Computed values

Compound, Symmetry, Functional, Remark, Mean electron effective mass [electron masses]
NaGeAs, No. 160, SCAN, -, 0.26
CaHe₂SnF₆, No. 225, DFT (PBEsol), -, 0.94
Ra₂AsI, No. 166, r2SCAN meta-GGA, -, 0.46
CsRbIn₂I₆, No. 8, DFT (PBEsol), doubtful, 1.17
Al₂Sn₄O₁₁, No. 2, rVV10, -, 0.26
Mg₄CdS₅, No. 119, DFT (PBEsol), -, 0.24
PbSnZn2Te4, I-4, DFT (PBEsol), -, 0.44
CsNaZn₂P₂, No. 99, DFT-LDA, -, 0.25
cubic perovskite CsMgCl3, Pm-3m, r2SCAN meta-GGA, -, 0.37
MgZn₂HgTe₄, No. 6, vdW-DF2, -, 0.06
HInS2, R3m, r2SCAN meta-GGA, -, 0.25
Sr₂BiSbO₆, No. 12, r2SCAN meta-GGA, -, 0.43
CsScTe₂, No. 194, r²SCAN+D3(BJ), -, 0.58
CsBaN₃O₆, No. 146, r²SCAN+D4, -, 5.96
GaAlBiSb, No. 9, r2SCAN meta-GGA, doubtful: the gap is so narrow that the bands may be inverted, 0.01
K₄SeS₅, No. 8, DFT (PBEsol), -, 0.56
RbLi₂Sb, No. 38, HSE06 hybrid DFT, -, 0.23
Ag2YInI6, R3, DFT (PBEsol), -, 0.58
Cu₆SnMoSe₄S₄, No. 44, r2SCAN meta-GGA, -, 0.16
Sn₆Si₅Ge, No. 8, r²SCAN+D3(BJ), -, 0.13
Ba₂RhTaO₆, No. 225, TASK, doubtful, 0.41
Ga₂TaSbO₈, No. 65, r2SCAN meta-GGA, -, 0.63
MgZn₇S₄O₄, No. 8, r²SCAN+D4, -, 0.21
HfTi₂O₆, No. 8, DFT-LDA, doubtful, 1.68
Be4SO3, Amm2, HLE16, -, 0.56
CaGaAlS₄, No. 63, TM, doubtful: the cell isn't fully relaxed, 0.49
Hf₃S₅Se, No. 146, optB88-vdW, -, 0.58
CaTl₂O₂, No. 166, r²SCAN+D3(BJ), -, 0.86
HgGePAs, I212121, HSE06 hybrid DFT, doubtful: the gap is so narrow that the bands may be inverted, 0.02
Cs₂K₂BeBi₂, No. 160, HLE16, -, 0.35
ScPdP, F-43m, DFT (PBEsol), doubtful, 0.57
In₃Al₂P₂As₃, No. 160, DFT (PBEsol), -, 0.06